DFT results

α-Al2O3 in R-3c, Ca on Al's site next to Si on Al's site, in its lowest form at each charge | DD-r2SCAN (remark: not checked against measurements) | relaxation volume of the defect with charge 0 8.5 Å^3 | formation energy sensitivity to equibiaxial tensile strain in the (001) plane for the defect with charge 0, ∂E_form/∂ε -304 meV/% | formation energy change per unit tensile strain under [100] uniaxial stress, defect charge 0 -107 meV/%